An O atom (bonded to 1 In and 3 Zn at 1.98 to 2.05 Å) in non-crystalline In–Ga–Zn oxide with [In]:[Ga]:[Zn] = 1:1:4 (defect-free, quenched sample 3) was studied in HSE06 on r²SCAN geometries (remark: such values missed their lab check; a learned potential made the glass), where its quadrupole coupling C_Q of ¹⁷O equals 2.07 MHz.
Within one-shot HSE06 on r²SCAN+rVV10 orbitals and geometries, a (001) slab in vacuum with 6 cation layers cleaved from bulk θ-Al₂O₃ (space group C2/m) (indexed on a 11.8 × 2.9 × 5.6 Å cell, 2×1 cell, with 1 NH3 taken up on each face per 34 Å² cell) (remark: this method missed its lab check; sensitive to the arrangement of H; the k-mesh can miss a band edge) is found to have an ionisation energy (from the bulk band edge, mean of both faces) of 7.87 eV.
the reaction MoO2Br2* → MoOBr2* + O* on Mo(110) precovered with 10.7 Si per nm² (1.12 nm² cell) was studied in harmonic transition-state theory on RPBE//rev-vdW-DF2 (remark: the barrier may be far too high, as the path may not begin at the reactant's lowest pose; only an estimate, as no saddle converged; may be too fast, as any rise to the separated fragments isn't counted), where its log10 of the reaction probability per collision from the gas (300 °C) equals -7.6.
Within r2SCAN, the Geᵢ defect in bixbyite O₃Y₂ (in the lowest form on its migration path) (remark: an unsure charge correction; not checked against measurements) is found to have a relaxation volume (charge +4, Fermi level at the valence band top) of 22.9 Å³ and a relaxation volume (charge +4, Fermi level at the conduction band bottom) of 40.3 Å³.
Within r2SCAN, an O atom (neighbours Ga at 1.90 Å (which has 3 O), Ga at 1.94 Å (5 O), Ga at 1.97 Å (4 O); 1.97 Å from the defect) at an O vacancy (charge +1; the missing O was bonded to 2 Ga and 1 Zn; nearest metals Ga at 1.1 Å, Zn at 2.1 Å, Ga at 2.8 Å, Ga at 3.0 Å and Ga at 3.2 Å) in amorphous InGaZnO₄ (a-InGaZnO₄) (remark: not checked against measurements; a learned potential made the glass; this form is never the stable one in HSE06) is found to have an isotropic ¹⁷O hyperfine coupling of -56.5 MHz, a principal ¹⁷O hyperfine value (smallest in size) of -42.5 MHz, a principal ¹⁷O hyperfine value (middle in size) of -43.2 MHz and a principal ¹⁷O hyperfine value (largest in size) of -84.0 MHz.
Within PBEsol at r²SCAN's lattice, Nᵢ–Nᵢ in monoclinic HfO₂ (charge 0, C1 symmetry, local vibrational mode: the only one, mainly a stretch of N-N) (remark: its lab check passed, but had no case like this) is found to have a harmonic wavenumber of 1954 cm-1.
Within r²SCAN+rVV10, MoO2Cl2 adsorbed on a full inhibitor layer of methanesulfonic acid (bound by MeSO3H + OH* → CH3SO3* + H2O; 3.4 per nm²), less one molecule per cell, on amorphous SiO₂ with 4.1×10¹⁴ OH/cm² (1.45 nm² cell) (remark: not checked against measurements; one patch of a glass that a learned potential made; the slab has a lower form) is found to have a molecular adsorption energy (negative if bound) of -0.71 eV.
The reaction [C2H5O]* + MoO2Cl2 → Cl* + [C2H5O]MoO2Cl at a full inhibitor layer of ethanol (bound by EtOH + OH* → C2H5O* + H2O; 4.5 per nm²) on hydroxylated m-ZrO₂(1̄11) with 4.5 × 10¹⁴ bridging OH/cm² (1.33 nm² cell) was studied in ωB97M-V//r²SCAN+rVV10 (remark: not checked against measurements; other bonds change too), where its reaction energy (from the separated reactants to the separated products) equals -0.02 eV.
Within RPBE ΔSCF on r²SCAN+rVV10 geometries, a Si atom (in C4H11NSi; bonded to H and N, and to 2 Ru and Al of the surface) of reacted SiH3(NEt2) (split into C4H11NSi (on Al and Ru) and 2 × H (on Ru)) on clean RuAl(110) (coverage 1.00 per nm²) (remark: its lab check passed, but had no case like this; other products may be lower) is found to have a core-level Si 2p3/2 binding energy (from the Fermi level, calibrated to one measured line) of 99.34 eV.
the isolated Ir adatom on Ru(0001) at an A step (square microfacet) was studied in PBEsol, where its energy at the step's foot relative to the terrace equals -1.350 eV.
SiMe4 adsorbed on a free monolayer of MoS2, with one top S in 16 missing (coverage 0.72 per nm², intact) was studied in RPBE-D3//r²SCAN+rVV10 (remark: not checked against measurements), where its adsorption energy (negative if bound) equals -0.49 eV.
Within ωB97M-V without VV10//ωB97X-D3(BJ), gaseous Ta(O)Me2 (name: dimethyloxotantalum) (remark: not checked against measurements) is found to have a mean static electronic polarizability of 11.3 Å³.
Within ωB97M-V//ωB97X-D3(BJ), gaseous Mo(CO)5(N2) (name: pentacarbonyl(dinitrogen)molybdenum) (remark: far from the other functionals) is found to have a vertical ionization energy of 8.08 eV.
Within scalar-relativistic ωB97M-V, an isolated pair of neutral Ca and Zn atoms (lowest electronic state found, relative to the separate atoms) (remark: not checked against measurements) is found to have an interaction energy (1.8 Å apart) of 6.443 eV, an interaction energy (2 Å apart) of 3.945 eV, an interaction energy (2.2 Å apart) of 2.532 eV, an interaction energy (2.4 Å apart) of 1.500 eV, an interaction energy (2.6 Å apart) of 0.828 eV and an interaction energy (2.8 Å apart) of 0.430 eV.
Within LAK + a wind-force scattering model, the vacancy-mediated Rh self-diffusion jump in cubic Rh (Fm3̄m) (2.69 Å jump with fractional vector 0, 0.5, 0.5) (remark: the same calculation in r2SCAN missed its lab check; the calculated sign isn't robust; its sign is often wrong in transition metals) is found to have an electron-wind coefficient K, the wind's effective charge times the resistivity (negative if pushed along the electron flow) (current along the jump) of -24 μΩ cm.
Within r²SCAN+rVV10, the reaction Si-O + HF → Si-F + H-O of one molecule with one Si-O bond in non-crystalline Si₂N₂O (at one 1.63 Å bond picked for a low transition state, with the attacked Si bonded to 3 O and 1 N, and the leaving O to 2 Si at an angle of 122° to the bond, with the molecule beside it, before it reacts) (remark: a learned potential made the glass) is found to have a distance from the attacked Si to the leaving O of 1.63 Å, a distance from the attacked Si to the molecule's F of 3.27 Å, a distance from the molecule's F to the transferred H of 0.95 Å and a distance from the leaving O to the transferred H of 3.43 Å.